r2SCAN+rVV10 gives tetragonal (P4mm) PbZr<sub>0.5</sub>Ti<sub>0.5</sub>O<sub>3</sub>(001) sandwiched between short-circuited Rh(001) electrodes (16 cation planes thick, ending in (Zr,Ti)O2 below and PbO above, ordered alloy, fcc Rh strained to fit the film, single domain, polarized toward the top interface) (remark: not checked against measurements; the electrode is strained by up to 6.0%) an OOP polarization at E = 0 for the atomic configuration at the center of the film of 83.1 μC cm⁻², a D at the film center of 82.7 μC cm⁻² and a mid-film ε<sub>⊥</sub> (vs. bulk clamped to the film's in-plane lattice) of -0.1 %.
r2SCAN+rVV10 predicts that a polar Pca2_1 Hf<sub>0.5</sub>Zr<sub>0.5</sub>O<sub>2</sub>(001) slab between the O faces of two RuO<sub>2</sub>(100) electrodes shorted together (8 cation planes thick, ordered alloy, rutile RuO2 strained to fit the film, abrupt single-domain model, polarization counted from cubic fluorite, with 1/2 O removed for each outermost cation at its top interface, polarized away from the top interface) (remark: not checked against measurements) has an out-of-plane zero-field polarization of the structure at the film center, relative to cubic fluorite of 51.8 μC cm⁻², a mid-film ε<sub>⊥</sub> (vs. bulk clamped to the film's in-plane lattice) of 0.1 % and an average out-of-plane polar displacement of cations relative to anions in the bulk of 0.29 Å.
r2SCAN+rVV10 predicts that a wurtzite-phase Al<sub>0.67</sub>Sc<sub>0.33</sub>N(0001) layer between two platinum (111) contacts held at the same potential (8-cation-plane film, zigzag-chain ordered alloy, fcc Pt electrodes strained in-plane to match the film, sharp interfaces, single domain, terminal cation layer at the top interface fully substituted by Ga, P directed away from the top interface) (remark: not checked against measurements) has a polarisation perpendicular to the film for its central atomic structure at E = 0, relative to the h-BN-like layered phase of 109.6 μC cm⁻², a D at the film center of 111.3 μC cm⁻², a mid-film ε<sub>⊥</sub> (vs. bulk clamped to the film's in-plane lattice) of 0.4 % and an average out-of-plane polar displacement of cations relative to anions in the bulk of 0.50 Å.
r2SCAN+rVV10 gives a shorted capacitor of polar (Pca21) ZrO2 (111) between Ru(0001) electrodes (10 cation planes thick, hcp Ru strained to fit the film, abrupt single-domain model, polarization counted from cubic fluorite) (remark: not checked against measurements) an out-of-plane zero-field polarization of the structure at the film center, relative to cubic fluorite of 33.9 μC cm⁻², a D at the film center of 34.4 μC cm⁻², a mid-film ε<sub>⊥</sub> (vs. bulk clamped to the film's in-plane lattice) of 0.0 % and an average out-of-plane polar displacement of cations relative to anions in the bulk of 0.17 Å.
r2SCAN+rVV10 gives a polar Pca2_1 Hf<sub>0.5</sub>Zr<sub>0.5</sub>O<sub>2</sub>(001) slab between the Ti faces of two TiN(111) electrodes shorted together (thickness 8 cation planes, ordered alloy, rock-salt TiN strained to the film's in-plane lattice, abrupt single-domain, P relative to the cubic fluorite reference, Pt in place of the metal of the top interface's first electrode plane, P oriented away from the top interface) (remark: not checked against measurements; an electrode reconstructed; the film became distorted at an interface) an out-of-plane zero-field polarization of the structure at the film center, relative to cubic fluorite of 29.4 μC cm⁻², a D at the film center of 24.0 μC cm⁻² and a mid-film ε<sub>⊥</sub> (vs. bulk clamped to the film's in-plane lattice) of 0.7 %.
r2SCAN+rVV10 gives wurtzite Al<sub>0.75</sub>Y<sub>0.25</sub>N(0001) sandwiched between short-circuited Zr(0001) electrodes (monodomain ordered-alloy slab of 8 cation planes, minority cations forming zigzag chains, hcp Zr strained to be commensurate with the slab) (remark: not checked against measurements; an interface reacted; a band edge is near the Fermi level in r2SCAN+rVV10, so carriers may spill into the film) a polarisation perpendicular to the film for its central atomic structure at E = 0, relative to the h-BN-like layered phase of 119.3 μC cm⁻² and a D at the film center of 122.5 μC cm⁻².
r2SCAN+rVV10 gives a shorted metal-ferroelectric-metal structure of Pca2_1 ZrO<sub>2</sub>(001) with Mo(110) as top and bottom electrodes (8 cation planes thick, bcc Mo strained to fit the film, abrupt single-domain model, polarization counted from cubic fluorite, with 1/2 N added for each outermost cation at its top interface, polarized toward the top interface) (remark: not checked against measurements) an out-of-plane zero-field polarization of the structure at the film center, relative to cubic fluorite of 47.6 μC cm⁻², a D at the film center of 46.1 μC cm⁻², a mid-film ε<sub>⊥</sub> (vs. bulk clamped to the film's in-plane lattice) of 0.1 % and an average out-of-plane polar displacement of cations relative to anions in the bulk of 0.29 Å.